Computed values

hybrid DFT (HSE06) predicts that a vacancy on the Al sublattice (V_Al) in alpha-aluminum oxide (charge 0, spin 3/2, about C3 symmetry, nucleus: Al with 6 O at 1.76 to 2.08 Å, 1.94 Å from the atom with the most spin, mean of 3 alike) (remark: the ground state is unsure; the isotropic part lacks core polarization) has a smallest-magnitude principal value of the ²⁷Al hyperfine tensor of -4.54 MHz, an intermediate-magnitude principal component of A(²⁷Al) of -5.78 MHz and a largest-magnitude principal value of the ²⁷Al hyperfine tensor of -6.00 MHz.